Simulation summary

Calculations on a substitutional Ge atom in ferrite (Fe) with GGA-PBEsol yield a local moment of the impurity atom of 0.0 Bohr magnetons and a change in total magnetic moment due to the defect of -2.9 Bohr magnetons.